Calculated properties

| compound | space group | case | functional | result |
|---|---|---|---|---|
| alpha-Sn | Fd-3m, No. 227 | +6.75% [110]/[001] shear strain | optB88-vdW | DOS within ~0.2 eV of E_F 0.104 states/eV per atom; elastic strain energy 12.59 meV/atom; shear stress τ 1.617 GPa |
| YMo2B6 | P6/mmm | on the lattice of YNb2B6 | DFT-r2SCAN | DOS within ~0.2 eV of E_F 0.502 states/eV per atom |
| Zr6NiIn2 | P-62m, No. 189 | - | DFT-r2SCAN | DOS within ~0.2 eV of E_F 1.183 states/eV per atom |
| Cu2CdPbS2Se2 | C2, No. 5 | +1.2% [010]/[100] shear strain | DFT-PBEsol | DOS within ~0.2 eV of E_F 0.262 states/eV per atom; elastic strain energy 0.276 meV/atom; shear stress τ 0.320 GPa |
| A15 V3Ge | Pm-3n, No. 223 | [110] axis strained uniaxially by -2.4% | WC | DOS within ~0.2 eV of E_F 1.468 states/eV per atom |
| Tl2SnSTe2 | P3m1 | - | rev-vdW-DF2 | DOS within ~0.2 eV of E_F 0.742 states/eV per atom |
| Co4Zn | I4/m | at 16 GPa | r2SCAN+SOC | DOS within ~0.2 eV of E_F 0.703 states/eV per atom; maximum local spin moment 1.742 μB; largest magnitude of the atomic orbital moment μ_L 0.067 μB |
| ZrSnSe4 | C2/m, No. 12 | - | rVV10 | DOS within ~0.2 eV of E_F 0.319 states/eV per atom; shear modulus (VRH average) 14.86 GPa; Young's modulus E in the Hill approximation 39.02 GPa; Hill-averaged Poisson ratio 0.313 |
| L12 HfIr3 | - | +1.5% [001]/[110] shear strain | DFT-PBEsol | DOS within ~0.2 eV of E_F 0.693 states/eV per atom; ⟨v_F⟩ 5.042 10⁵ m/s; elastic strain energy 2.440 meV/atom; shear stress τ 3.431 GPa |
| Pt3Mg | Pm-3m | - | DFT-PBEsol | DOS within ~0.2 eV of E_F 0.868 states/eV per atom; ⟨v_F⟩ 4.511 10⁵ m/s |
| Hf4N | Pm-3m | -2.25% uniaxial strain along [001] | SCAN+rVV10 | DOS within ~0.2 eV of E_F 0.820 states/eV per atom; elastic strain energy 5.239 meV/atom; uniaxial normal stress (compression negative) -4.726 GPa |
| La2BiO2 | I4/mmm, No. 139 | - | DFT-r2SCAN | DOS within ~0.2 eV of E_F 0.154 states/eV per atom |
| TiVGe | Ima2 | - | optB86b-vdW | DOS within ~0.2 eV of E_F 0.854 states/eV per atom |
| TiSnS2Se2 | P-3m1, No. 164 | P = 6 GPa | HSE06+D3(BJ) | DOS within ~0.2 eV of E_F 0.075 states/eV per atom |
| AuGeAs2 | C2/m | +0.75% biaxial strain in the (010) plane | DFT-HSE06 | DOS within ~0.2 eV of E_F 0.265 states/eV per atom; ⟨v_F⟩ 10.14 10⁵ m/s; elastic strain energy 1.110 meV/atom; average in-plane stress (σ_xx + σ_yy)/2 (tensile > 0) 1.077 GPa |
| ScPd6Sb | P4/mmm, No. 123 | - | optB88-vdW | DOS within ~0.2 eV of E_F 0.353 states/eV per atom |